First-principles data

- L12 FeNi₃ (Pm3̄m), uniaxial strain ε = +0.5% along [001]: WC (remark: doubtful) mean Fermi velocity 3.180 10⁵ m/s